compound, symmetry, theory, remark, result
cubic Bi2Mg6NP, "Fm-3m, #225", r2SCAN, has imaginary modes, most imaginary phonon frequency -48 cm-1; highest phonon frequency 525 cm-1; highest longitudinal phonon frequency at gamma 525 cm-1
trigonal Ba3In2O9Te, "P-3m1, #164", r2SCAN, has imaginary modes, most imaginary phonon frequency -55 cm-1; highest phonon frequency 752 cm-1